formula & space group & system & functional & remark & result \\
\hline
reaction Ru(cymene)(tmm)* → Ru(cyclo[C(CH(CH3)2)CHCHC(CH2)CHCH])(tmm)* + H* on Ru(0001) precovered with 7.5 O per nm² & - & 1.59 nm² cell, cymene: p-cymene, tmm: trimethylenemethane & RPBE//rev-vdW-DF2 & the barrier may be too high, as the path starts above the reactants' lowest state; the reactant is unbound in this method, so this means little & activation energy from the adsorbed reactant 1.72 eV \\
AlAs & F-43m, cubic & Zn_i at the 30° As-core Shockley partial, Burgers vector 1/6⟨112⟩, line along ⟨110⟩, glide plane (111), core structure: glide set, with its core atoms paired along the line, one defect per 16.1 Å of line & r2SCAN & not checked against measurements & (+2/0) transition level above the bulk valence band maximum for the defect in bulk material 1.06 eV \\
monoclinic HfO₂ & - & lutetium-sulfur pair (LuHf–SO), charge 0, spin 1/2, on the O site with 3 Hf at a mean 2.08 Å, about C1 symmetry, nucleus: S with 2 O at 2.35 to 2.57 Å, 3 Hf at 2.44 to 2.76 Å and 1 Lu at 2.89 Å, part of the defect and with the most spin & r²SCAN on HSE06 geometries & this charge is never the stable one; the isotropic part lacks core polarization & ³³S Fermi contact hyperfine coupling 51.4 MHz; ³³S anisotropic hf interaction constant b (A_parallel = a_iso + 2b) 57.5 MHz \\
ordered In₀.₅Al₀.₅P & P-4m2, tetragonal & sodium interstitial (Naᵢ) & DD-RSH-CAM & a lower state may be missing; this method missed its lab check & q_max (stable charge states) 1 e; lowest stable defect charge state 0.00 e \\
CH₃CHOH adsorbed on the (111) surface of rhodium precovered with 1.3 hfac per nm² & - & 1.57 nm² cell, hfac: hexafluoroacetylacetonate & optB88-vdW//rev-vdW-DF2 & the same calculation in rev-vdW-DF2 missed its lab check on clean surfaces & formation energy E_f with respect to gaseous CH₄, H₂O and H₂ 0.89 eV \\
cubic Y2O3 & Ia-3 & Ca on Y's site next to Zr on Y's site, charge -1, spin 1/2, on the Y site with 6 O at a mean 2.28 Å and the Y site with 6 O at a mean 2.28 Å, about C1 symmetry, nucleus: Zr with 6 O at 2.14 to 2.29 Å, part of the defect and with the most spin & r²SCAN on HSE06 geometries & hardly checked against measurements for such a metal; the isotropic part is numerically unsure by about 3 MHz; the isotropic part lacks core polarization; in a test radical the isotropic part was over 25% off the all-electron value & isotropic hyperfine parameter a for zirconium-91 -18.6 MHz \\
wurtzite CdS & - & potassium replacing cadmium (KCd) & r²SCAN+rVV10 with HSE06 band edges & a further charge may be stable; this method missed its lab check & q_max (stable charge states) 1 e; lowest stable defect charge state -1 e \\
amorphous Ta₂O₅ with a surface OH concentration of 4.7 per nm² & - & reaction O-Zr(NMe2)3* + H2O → O-Zr(NMe2)2(OH)* + HNMe2 (co-reactant's ligand exchange; following O-H* + Zr(NMe2)4 → O-Zr(NMe2)3* + HNMe2; the grafted Zr is bonded to two O and one OH of the surface), 1.27 nm² cell & rev-vdW-DF2//r²SCAN+rVV10 & r2SCAN+rVV10 missed its lab check on barriers; a higher saddle may lie on the way; one patch of a glass that a learned potential made; the reference surface relaxed to a lower form; the starting fragment isn't quite the equation's & activation barrier relative to the adsorbed state 0.81 eV; ΔETS with reactants at infinite separation as reference 0.08 eV \\
Zr(NMe2)4 adsorbed on a free monolayer of WSe2 & - & coverage 0.66 per nm², intact & r²SCAN+rVV10 & not checked against measurements & E_ads (negative for stable adsorption) -0.77 eV \\
bare Ge(100), with buckled dimers (p(2×2)) & - & N atom (bonded to 2 C and Sn; one of 2 alike) of intact adsorbed Sn(NMe2)4, coverage 0.78 per nm² & PBEsol ΔSCF on r²SCAN+rVV10 geometries & its lab check passed, but had no case like this; at best metastable, as a reacted form is lower; less sure, as electrons probably drifted into a level that the hole pulls down & BE(N 1s) relative to E_vac of the surface prior to adsorption (single-line experimental calibration) 403.33 eV \\
reaction of the HF₂⁻ anion with SiF₃–N(CH₃)SiH₃ (model compound for SiCN) that cleaves the Si–N linkage in water & - & 3 further explicit waters, etchant at 1 mol/L, an alternative to the lowest path found, associative path & LC-ωPBE-D3(BJ)/SMD//B3LYP-D4 & this method missed its lab check; ωB97M-V's Si-N barriers are far below those from measured etch rates & ΔG‡ at 25 °C (maximum rise in G from the reactants or any prior minimum) 45.5 kJ/mol \\
HfZrO4 & Cmmm & interstitial Ta & HSE06 & a lower state may be missing; spin-orbit coupling matters here, and is left out; less sure for a partly filled d or f shell; a charge may not be stable; the carriers may be the host's own; the host's gap may be too narrow; this method missed its lab check & E_CBM - E(2-/-) 0.36 eV; E_CBM - E(3-/2-) 0.27 eV \\
amorphous oxide of In and Zn in the atomic ratio 5:1 & - & O atom (bonded to 4 In; to 3 In without the defect; 3.66 Å from the defect) at interstitial H (charge -1; as a hydroxyl; nearest metals In at 2.4 Å, In at 2.7 Å, In at 2.8 Å, In at 2.8 Å and Zn at 3.2 Å) & LAK on r²SCAN geometries & such values missed their lab check; a learned potential made the glass; it may ionize in a larger cell; metals trap two of the electrons, and in HSE06 such forms are almost never as stable as charge +1; includes a lasting rearrangement of the glass & ¹⁷O quadrupole coupling C_Q (eQV_zz/h) -0.93 MHz \\
diamond (C) & - & vacancy-vacancy pair (VC–VC), charge -1, spin 1/2, about Cs symmetry, nucleus: C with 4 C at 1.54 to 1.55 Å, 2.46 Å from the atom with the most spin, mean of 4 alike & r²SCAN on HSE06 geometries & may be spin-contaminated & net spin within the atom's Voronoi cell 0.029 electrons \\
amorphous oxide of Ga and Zn in the atomic ratio 1:5 & - & Zn atom (bonded to 4 O at 1.90 to 2.01 Å), defect-free, quenched sample 4 & LAK on r²SCAN geometries & such values missed their lab check; a learned potential made the glass; the sign means little, as η is near 1 & ⁶⁷Zn quadrupole coupling C_Q (eQV_zz/h) -11.9 MHz \\
product complex of the gas-phase ligand exchange Rh(CH2CHCH2)3 + Al(N(CH3)2)3 → Rh(CH2CHCH2)2(N(CH3)2) + Al(CH2CHCH2)(N(CH3)2)2 & - & singlet & ωB97M-V//ωB97X-D3(BJ) & not checked against measurements & enthalpy change from the free reactants at 298 K -81.9 kJ/mol \\
the third transition state in the aqueous cleavage of the Si-O bond of Si(OH)F2-OSiH3 (a cluster model of SiO2) by H3PO4 & - & 6 further explicit waters, etchant at 1 mol/L, associative path; at this point: Si-O breaks & ωB97M-V/SMD//B3LYP-D4 & - & Wiberg bond order (WBO) of the silicon–oxygen bond to the leaving group 0.22; partial charge on the central Si from IAO population analysis 2.01 e; IAO charge on the leaving O -0.86 e \\
gaseous HfCl & - & name: hafnium monochloride & binary-encounter-Bethe (BEB) theory on Hartree-Fock orbitals with an ωB97M-V threshold & not checked against measurements; its ionization threshold is unsure & electron-impact TICS at 8 eV 0.393 Å²; electron-impact TICS at 10 eV 1.57 Å²; electron-impact TICS at 12 eV 2.54 Å²; electron-impact TICS at 15 eV 4.07 Å² \\
a-InGaZnO₄ cooled at a rate of 3 × 10¹² K/s & - & O atom (bonded to 2 In and 1 Ga; 2.89 Å from the defect) at an O vacancy holding one H (charge +1; as H on metal; the missing O was bonded to 2 In and 2 Zn; nearest metals Zn at 1.9 Å, In at 2.0 Å, Zn at 2.3 Å, In at 2.4 Å and Ga at 3.4 Å) & HSE06 on r²SCAN geometries & such values missed their lab check; a learned potential made the glass & ¹⁷O quadrupole coupling C_Q (eQV_zz/h) 3.46 MHz \\
bcc Mo Σ5 (310)[001] symmetrical tilt grain boundary with Ir impurity & - & one solute atom per 0.78 nm² & PBEsol & the same calculation in r2SCAN missed its lab check & ΔE_seg for the most stable segregation site, bulk Mo substitutional reference (negative = attractive) -0.83 eV \\
gas-phase formation of SiH₂(OCH₃)₂ and AlH₂(CH₃O) from SiH(OCH₃)₃ and AlH₃ via ligand exchange & - & - & ωB97M-V//ωB97X-D3(BJ) & not checked against measurements; the saddle lies below the separated products & activation enthalpy at 298 K relative to the separated reactants on the singlet surface -40.2 kJ/mol \\
Pd₂Si & P-62m, hexagonal & titanium replacing silicon (TiSi), the lowest of the inequivalent sites, rich limits set by the pure elements or spontaneous vacancies, ignoring other compounds & PBEsol on r²SCAN geometries & not checked against measurements & dissolution energy of Ti from bulk Ti (Pd-rich) -1.49 eV; dissolution energy of Ti from bulk Ti (Si-rich) 0.80 eV \\
bare Cu₂O(111) surface & - & surface Cu atom (bonded to O, and to N of the adsorbate; 0.5 Å below the adsorbate-free surface's top heavy atom) beside intact adsorbed pyridine, coverage 0.81 per nm² & r²SCAN on r²SCAN+rVV10 geometries & another termination may be more stable; the surface is metastable, as it has a lower form; includes a rearrangement of the slab & atoms-in-molecules (AIM) charge on Cu in the ground state 0.54 e; Q_Bader of Cu (final state, incl. core-hole charge) 1.11 e \\
amorphous In-Zn oxide (In:Zn = 1:2) & - & O atom (bonded to 2 In and 2 Zn; 3.43 Å from the defect) at an O vacancy (charge +2; the missing O was bonded to 2 In and 1 Zn; nearest metals In at 2.1 Å, Zn at 2.2 Å, In at 2.3 Å, Zn at 2.6 Å and Zn at 3.2 Å) & LAK on r²SCAN geometries & such values missed their lab check; a learned potential made the glass & ¹⁷O quadrupole coupling C_Q (eQV_zz/h) 1.08 MHz \\